DFT results

crystal, functional, remark, E_seg relative to the same defect in bulk WSi₂ (negative = bound) [eV]
diffusion of the pair of substitutional Zr and a vacancy on Si sites along the (211) twin boundary in C11b WSi2, DFT (PBEsol), "not checked against measurements; may be too low, as the bulk's cell is small", -3.10